Simulation summary

formula; symmetry; theory; average distance from W to its 10 nearest neighbors [Å]
monoclinic WGeSi; #8; DFT-r2SCAN; 2.662